DFT results

Within GGA-PBEsol, Ru_3 cluster on the clean m-WO<sub>3</sub>(001) surface (minimum-energy configuration found, non-reacted with the surface) (remark: the same calculation in r2SCAN+rVV10 missed its lab check) is found to have a binding energy per atom against isolated adatoms (positive if bound) of 0.52 eV, an energy per atom relative to the bulk metal of 2.86 eV and a binding energy per atom against free atoms (positive if bound) of 4.91 eV.